{"compound": "gas-phase dissociative electron attachment e⁻ + BiPh2 → BiPh + Ph⁻", "method": "PBE0-D3(BJ)//ωB97X-D3(BJ)", "remark": "not checked against measurements", "thermochemical threshold energy at 0 K [eV]": 1.29}